Computed values

In4Te3S, sheet
functional: r2SCAN+D3(BJ)
remark: doubtful: it includes the strain energy of another functional's geometry
energy of mixing from InTe and InS as such sheets: 22.00 meV/atom